Simulation summary

Crystal & Space group & Method & Formation energy per atom [eV/atom] & measured \\
\hline
KBrF & I4/mmm & r2SCAN+rVV10 & -1.99 & - \\
NbRhO4 & Cmcm & r2SCAN meta-GGA & -2.04 & - \\
Tl2GeTe5 & I4/mcm & r2SCAN+rVV10 & -0.18 & - \\
RhNi4Te4 & Fm-3m & DFT (PBEsol) & -0.16 & - \\
AgAsS2 & R-3m & DFT (PBE) & -0.04 & - \\
VCr2Os2 & I4/mmm & DFT (PBE) & -0.03 & - \\
CsF4 & I-42d & r2SCAN meta-GGA & -1.24 & - \\
Fe2AuF3 & Imm2 & r2SCAN+U & -1.65 & - \\
Pt3Th7 & P6_3mc & r2SCAN meta-GGA & -0.80 & - \\
NiCNCl & Cmce & r2SCAN meta-GGA & -0.13 & - \\
InBa2O2N & Cmc2_1 & r2SCAN+rVV10 & -1.85 & - \\
Sr3V2H2O5 & I4/mmm & r2SCAN meta-GGA & -2.34 & - \\
potassium ozonide (KO3) & I4/mcm & r2SCAN+rVV10 & -0.72 & formation enthalpy = -62.2 kcal/mol (298 K) \\
Mg2Cs3Cl7 & I4/mmm & DFT (PBE) & -1.99 & - \\
CdCa2Sb2 & Pnma & DFT (PBE) & -0.81 & - \\
copper nitrate (Cu(NO3)2) & P2_1/c & r2SCAN meta-GGA & -0.34 & Cu(NO3)2 (orthorhombic): formation enthalpy = -302.9 kJ/mol \\
SnAu2Mg & Fm-3m & DFT (PBE) & -0.32 & - \\
Ni3Mn5Zr4 & Amm2 & r2SCAN meta-GGA & -0.24 & - \\
Au5Sr & P6/mmm & r2SCAN meta-GGA & -0.48 & - \\
TlNaTe2 & P6_3/mmc & r2SCAN+rVV10 & -0.49 & - \\
RbAu & Pm-3m & r2SCAN+rVV10 & -0.24 & - \\
hexagonal lithium iodate & - & DFT (PBE) & -0.93 & formation enthalpy = -120.31 kcal/mol, or -1.0434 eV/atom (298 K) \\
Cs2AgCrBr6 & Fm-3m & r2SCAN+rVV10 & -1.39 & - \\
AuPbI7 & C2/c & DFT (PBE) & -0.25 & - \\